freestanding ZrO2 membrane with (211) faces and 5 cation layers, derived from the antipolar orthorhombic Pbca polymorph, Miller indices referred to a 10.1 × 5.3 × 5.1 Å cell, 4 H2O adsorbed per 91 Å² surface cell on each side by r2SCAN+rVV10 (remark: not checked against measurements) → change from the bulk in the spacing between cation layers 1 and 2 (counted from the surface, mean of both faces) 0.1 %, change from the bulk in the spacing between cation layers 2 and 3 (counted from the surface, mean of both faces) -0.1 %